Simulation summary

DFT (r2SCAN) run on La₃Ag₄P₄O₂ (I4/mmm) finished: Fermi-level density of states = 0.20 per eV per atom